First-principles data

## tetragonal Co₈Fe in I4/mmm
phonons alone in PBEsol, with the spins held in order, at 300 K results
phonon-limited mean free path of electrons at 300 K: 61.2 nm
phonon-limited resistivity at 300 K: 2.40 μΩ cm

## TaFePd6 in P4/mmm
phonons alone in PBEsol, with the spins held in order, at 300 K results
phonon-limited mean free path of electrons at 300 K: 20.7 nm
phonon-limited resistivity at 300 K: 25.81 μΩ cm

## ZrFeAl in Amm2
phonons alone in PBEsol, with the spins held in order, at 300 K results
phonon-limited mean free path of electrons at 300 K: 1.7 nm
phonon-limited resistivity at 300 K: 136.03 μΩ cm

## monoclinic MnCu₂Te₃ in P2₁/m
phonons alone in PBEsol, with the spins held in order, at 300 K results
remark: relaxed again to a volume 10% smaller than its try's
phonon-limited mean free path of electrons at 300 K: 5.17 nm
phonon-limited resistivity at 300 K: 63.57 μΩ cm

## GdPd5Al2 in I4/mmm
phonons alone in PBEsol, with the spins held in order, at 300 K results
phonon-limited mean free path of electrons at 300 K: 24.3 nm
phonon-limited resistivity at 300 K: 10.29 μΩ cm

## orthorhombic Pd₆Fe₇ in Pbam
phonons alone in PBEsol, with the spins held in order, at 300 K results
phonon-limited mean free path of electrons at 300 K: 30.6 nm
phonon-limited resistivity at 300 K: 9.50 μΩ cm

## orthorhombic AlCo₆Fe₅ in Immm
phonons alone in PBEsol, with the spins held in order, at 300 K results
phonon-limited mean free path of electrons at 300 K: 40.7 nm
phonon-limited resistivity at 300 K: 3.70 μΩ cm

## inverse Heusler CoFe₂Ge
phonons alone in PBEsol, with the spins held in order, at 300 K results
phonon-limited mean free path of electrons at 300 K: 10.8 nm
phonon-limited resistivity at 300 K: 12.67 μΩ cm